{"formula": "α-cristobalite SiO2(101) with 4.9 single silanols per nm²", "case": "band of the O-H stretch of weakly hydrogen-bonded OH bonded to Si (2 modes per cell) at the reacting site after the step O-MoCl4* + SiH4 → O-MoHCl3* + SiH3Cl (earlier: MoCl5 binds at O-H and loses Cl as HCl), 1.6 nm² cell", "xc": "DFT (PBEsol)", "remark": "the product may have lower forms", "average bond length for the stretching mode [angstrom]": 0.980}